DFT results

[TASK] chalcopyrite CGSe (I-42d, #122), uniaxially strained by +1.6% along [100]: calculated band-gap energy = 0.99 eV [measured: unstrained CuGaSe2 (I-42d): band gap 1.68 eV (bulk)]
[PET-OMat-S (machine-learned potential)] Pt3SiGe (Cmcm, #63): formation energy = -0.56 eV/atom
[PET-OMat-S (machine-learned potential)] Ba2CoGa (R3m), -0.5% uniaxial strain along [11-20] (remark: without LO-TO splitting): highest-frequency Γ mode without LO–TO splitting = 180 1/cm
[PET-MAD-S 1.6 (machine-learned potential)] Al3Ga3B2As8 (R3m, #160): bulk modulus = 77 GPa
[HSE06] RuLaP (P63/mmc, #194) (remark: doubtful: it includes the strain energy of another functional's geometry): formation energy = -1.06 eV/atom
[LDA] RuNbTa2 (Fm-3m, #225): DOS within ~0.2 eV of E_F = 0.602 states/eV per atom, mean carrier speed at the Fermi energy = 5.201 10⁵ m/s
[r2SCAN] MgRbSbI6 (P312, #149): average volume per atom = 46.3 Å³/atom
[r2SCAN] WMgS4 (P2/c, #13), -4.5% biaxial strain parallel to (100): average volume per atom = 19.7 Å³/atom